Simulation summary

We ran r2SCAN+rVV10//rev-vdW-DF2 on the reaction SiH3OC(CH3)(CHC(CH3)(O))* → SiH2OC(CH3)(CHC(CH3)(O))* + H* on Pt(111) (remark: the same calculation in rev-vdW-DF2 missed its lab check; it probably has a faster way to split; the saddle is mainly another motion than the bond's breaking; the top lies below the separated reactants or products) and found that its energy of the transition state relative to the gas-phase reactant is -1.63 eV.